MgGa4As2S4 [I-42d]; r2SCAN+rVV10; mass density: 3.97 g/cc; E_compound − E_competing phases: 54 meV atom⁻¹; cohesive energy per atom: 3.74 eV atom⁻¹